DFT results

B-doped silica glass with B/Si = 4/15 (simulated as Si<sub>30</sub>B<sub>8</sub>O<sub>72</sub>), reaction B-O + NH3 → B-NH2 + H-O of one molecule with one B-O bond, for cleavage of an individual 1.37 Å B–O bond chosen for a low-lying transition state, target B bearing 3 O, departing O shared by 1 B and 1 Si, bridging angle 124° | PBE0-D3(BJ) on r²SCAN+rVV10 geometries (remark: not checked against measurements; the glass is a bond-switching model) | energy of the molecule beside the bond before it reacts (relative to the free gas and the empty glass) -1.07 eV
Ga<sub>2</sub>O<sub>3</sub> (amorphous), O atom (bonded to 3 Ga; 3.00 Å from the defect) at an O vacancy holding one H (charge -1; as H on metal; the missing O was bonded to 3 Ga; nearest metals Ga at 1.3 Å, Ga at 1.8 Å, Ga at 2.5 Å, Ga at 3.0 Å and Ga at 3.1 Å) | r²SCAN (remark: not checked against measurements; a learned potential made the glass; metals trap two of the electrons, and in HSE06 such forms are almost never as stable as charge +1; without the cell's charged background, about 0.2 eV higher per unit of positive charge; with the core hole its sign may differ) | initial-state O 1s binding-energy shift (relative to its element's mean in the defect-free film) -0.13 eV | initial-state O 1s binding-energy shift (relative to the same atom without the defect) 0.10 eV
Si(100)-(2×1), with one H on each dimer atom, SiH3Cl adsorbed, 1.18 nm² cell | r²SCAN+rVV10 (remark: not checked against measurements) | molecular adsorption energy (negative if bound) -0.26 eV
free-standing (100) slab of tetragonal (P42/nmc) HfO<sub>2</sub> with 8 cation layers, orientation given for a 3.6 × 3.6 × 5.2 Å bulk cell, 1 × 2 nitrogen atoms replacing 1 × 3 oxygen atoms per 37 Å² cell on each face | PBEsol on r²SCAN+rVV10 geometries (remark: not checked against measurements; it may have no barrier to the lower form; only metastable) | surface energy (mean of both faces, relative to the crystal and free NH3 and H2O at 0 K) 3.25 J/m2 | energy relative to the bulk monoclinic (P21/c) phase and free NH3 and H2O at 0 K 1067.3 meV per cation | magnitude of the difference between its faces' vacuum levels 0.00 eV
amorphous oxide with a metal composition of In:Ga:Zn = 2:1:1, O atom (bonded to 1 In, 1 Ga and 1 Zn; 2.74 Å from the defect) at an O vacancy holding one H (charge +1; as H on metal; the missing O was bonded to 1 In and 2 Ga; nearest metals In at 1.9 Å, Ga at 2.4 Å, Ga at 2.7 Å, Zn at 3.2 Å and Zn at 3.3 Å) | LAK on r²SCAN geometries (remark: such values missed their lab check; a learned potential made the glass) | quadrupole coupling C_Q of ¹⁷O 5.09 MHz
Ag_6 cluster on bare TaN(100) with a distorted cubic structure of the substrate, lowest-lying isomer found, unreacted with the support | r²SCAN+rVV10 (remark: this method missed its lab check; the slab's magnetism may be an artefact; a soft, vacancy-free slab, unlike the real crystal) | binding energy per atom against isolated adatoms (positive if bound) 0.51 eV | energy per atom relative to the bulk metal 0.64 eV | binding energy per atom against free atoms (positive if bound) 2.53 eV | energy to split into adsorbed clusters of 4 and 2 atoms 1.15 eV | energy to split into adsorbed clusters of 3 and 3 atoms 1.44 eV
gas-phase dissociative ionization e⁻ + ZrCp2Me2 → ZrCpMe2⁺ + Cp + 2 e⁻ | PBE0-D3(BJ)//ωB97X-D3(BJ) (remark: not checked against measurements) | thermochemical threshold energy at 0 K 10.07 eV
the reaction Mo(acac)3(g) + 9 H2O2(g) → Mo(s) + 9 CO2(g) + 6 CO(g) + 39/2 H2(g), acac: acetylacetonate | ωB97M-V with measured sublimation enthalpies (remark: this method missed its lab check) | reaction enthalpy at 298 K -17.46 eV
pristine Ru(0001), reaction Hf(NMe2)4 → C8H23HfN4* + H* (by C-H scission; Hf(NMe2)4 = tetrakis(dimethylamido)hafnium) at a full inhibitor layer of benzaldehyde (bound by benzaldehyde → C7H5O* + ½ H2; 2.5 per nm²), lateral cell area 1.57 nm², under 10 Pa of gas | transition-state theory on optB88-vdW//r²SCAN+rVV10 (remark: not checked against measurements; assumes that the H is carried off; the inhibitors move aside, over an unknown barrier; with estimated vibrations) | log10 of the net rate per site in s⁻¹, ignoring competing reactions (150 °C) 2.6 | log10 of the net rate per site in s⁻¹, ignoring competing reactions (250 °C) 0.8 | log10 of the net rate per site in s⁻¹, ignoring competing reactions (350 °C) -0.4
1H-CaAlSi (P-6m2), r2SCAN structure | HSE06 + Boltzmann transport with a constant relaxation time (remark: the same calculation in r2SCAN missed its lab check on Hall coefficients for a constant mean free path; the mean Hall coefficient's sign depends on the scattering that is assumed) | ordinary weak-field Hall coefficient at 295 K (negative if electron-like) (field along a) 0.512 ×10⁻¹⁰ m³/C | ordinary weak-field Hall coefficient at 295 K (negative if electron-like) (field along c) 0.224 ×10⁻¹⁰ m³/C | ordinary weak-field Hall coefficient at 295 K (negative if electron-like) (averaged over directions) 0.416 ×10⁻¹⁰ m³/C
β-Si<sub>3</sub>N<sub>4</sub>(0001) with 6.0 NH<sub>2</sub>/nm² and 6.0 NH/nm², band of the antisymmetric Si-N stretch of N bonded to Hf and two Si (one mode per cell) at the reacting site before the step N-HfCl3* + NH3 → N-HfCl2(NH2)* + HCl (earlier: HfCl4 binds at N-H and loses Cl as HCl), cell area 1.5 nm² | GGA-PBEsol | mean length of the stretching bonds 1.708 Å
gas-phase reaction MgMe2 → MgMe + Me | a collision-limit estimate on CCSD(T)//PBE0-D3(BJ) (remark: not checked against measurements) | log10 of an upper bound on the high-pressure rate constant in s⁻¹ (200 °C) -12.3 | log10 of an upper bound on the high-pressure rate constant in s⁻¹ (300 °C) -7.2 | log10 of an upper bound on the high-pressure rate constant in s⁻¹ (400 °C) -3.5
rock salt AlN with Sc on 33.3% of the cation sites, stress-free, one quasi-random Al32Sc16N48 cell | LDA (remark: the same calculation in r2SCAN+rVV10 missed its lab check) | energy relative to the wurtzite phase -47.2 meV per formula unit
α-cristobalite SiO<sub>2</sub>(101) with a single-silanol density of 4.9 nm⁻², band of the antisymmetric Hf-Cl stretch of Cl bonded to Hf (the lower in wavenumber of 2 such; one mode per cell) at the reacting site after the step Hf-O-H* + HfCl4 → Hf-O-HfCl3* + HCl (earlier: HfCl4 binds at O-H and loses Cl as HCl, then H2O replaces the grafted group's Cl with OH, releasing HCl (three times)), cell area 1.6 nm² | rev-vdW-DF2 (remark: not checked against measurements; the product may have lower forms; less sure, as it couples to atoms that were held) | infrared intensity (per cell, field normal to the surface) 0.1 km/mol
an O vacancy near the interface of amorphous Al2O3 on amorphous InGaZn4O7, 6.4 Å into the amorphous InGaZn4O7 from interface 1, total charge +1, reaction: H in the O vacancy → the vacancy + H on a nearby anion | HSE06 (remark: one path at one site in one model; the products have a lower arrangement; not checked against measurements) | reverse barrier 1.18 eV | reaction energy (final less initial state) -0.20 eV
reaction HfCl<sub>2</sub>(OH)<sub>2</sub>(g) → HfCl<sub>2</sub>(OH)(g) + OH(g) | B2GP-PLYP-D3(BJ)//ωB97X-D3(BJ) (remark: not checked against measurements) | bond dissociation energy at 0 K 5.76 eV
gaseous Ti2(C6H15NSi)2(NMe2)4 in the saturated vapor over solid Ti2(C6H15NSi)2(NMe2)4 (C6H15NSi has SMILES CC(C)(C)[Si](C)(C)[N-2]), molecular solid, P21/c, 2 f.u. per primitive cell | rev-vdW-DF2 (remark: this method missed its lab check on differences between like compounds; melting and decomposition are ignored; this method overstates metal-organics' vapor pressures, on average over tenfold; this functional's sublimation energies depend on the pseudopotentials) | mole fraction (at the temperature where the vapor pressure is 1 Torr) 1
SiO<sub>2</sub> on Si<sub>0.75</sub>Ge<sub>0.25</sub>(001) pseudomorphic to Si, Si dangling bond (backed by two Si and one Ge, a model of the Pb1 centre) near the interface, 1.0 Å into the Si0.75Ge0.25 from interface 1, total charge +1, reaction: Si-H + H in a bond of the channel → bare Si + H2 | HISS (remark: one path at one site in one model; the H2 is bound to the site; the same calculation in HSE06 missed its lab check) | energy of the transition state relative to the neutral dangling bond alone, H2 in the gas and a hole at the valence edge of Si0.75Ge0.25 0.72 eV | energy of the final state relative to the neutral dangling bond alone, H2 in the gas and a hole at the valence edge of Si0.75Ge0.25 0.15 eV
amorphous InGaZnO4 (cooled at 3 K/ps), Zn atom (bonded to 4 O; 2.12 Å from the defect) at an O vacancy (charge +2; the missing O was bonded to 1 Ga and 2 Zn; nearest metals Ga at 2.0 Å, Zn at 2.1 Å, Zn at 2.7 Å, Ga at 3.1 Å and Ga at 3.1 Å) | r²SCAN (remark: not checked against measurements; a learned potential made the glass; the structure isn't a minimum in HSE06; includes a lasting rearrangement of the glass; without the cell's charged background, about 0.2 eV higher per unit of positive charge; with the core hole its sign may differ) | initial-state Zn 1s binding-energy shift (relative to its element's mean in the defect-free film) -0.04 eV | initial-state Zn 1s binding-energy shift (relative to the same atom without the defect) -0.31 eV
gaseous dicarbonyl(cyclopentadienyl)(ethyl)ruthenium (RuCpEt(CO)2), C atom (bonded to 2 H, C and Ru), free molecule | r²SCAN ΔSCF on r²SCAN+rVV10 geometries (remark: its lab check passed, but lacked some of these elements) | core-level C 1s binding energy (from the vacuum level, calibrated to one measured line) 289.43 eV | core-level C 1s binding-energy shift (relative to C bonded to 4 H in gaseous CH4) -1.41 eV | initial-state part of the C 1s shift (relative to C bonded to 4 H in gaseous CH4) 0.45 eV | final-state (screening) part of the C 1s shift (relative to C bonded to 4 H in gaseous CH4) -1.86 eV
free-electron attachment to gas-phase Al(OAc) producing the atomic aluminum anion and neutral OAc | PBE0-D3(BJ)//ωB97X-D3(BJ) (remark: not checked against measurements) | thermochemical threshold energy at 0 K 4.61 eV
gaseous AlH3(py)⁻, doublet, anion of: trihydrido(pyridine)aluminium | ωB97X-D3(BJ) | zero-point energy 2.924 eV
clean RuAl(110) surface, surface Ru atom (bonded to 6 Al and 4 Ru, and to Cl and Al of the adsorbate; 0.1 Å above the adsorbate-free surface's top heavy atom) beside reacted AlCl3 (split into AlCl2 (on Ru) and Cl (on Al and Ru)), adsorbed at an areal density of 1.00/nm² | PBEsol ΔSCF on r²SCAN+rVV10 geometries (remark: its lab check passed, but had no case like this; other products may be lower) | core-level Ru 3d5/2 binding-energy shift (relative to the substrate's own line) 0.12 eV
gaseous HI, name: hydrogen iodide | ωB97M-V//ωB97X-D3(BJ) | change in the cation's energy on relaxing from the neutral's geometry -0.01 eV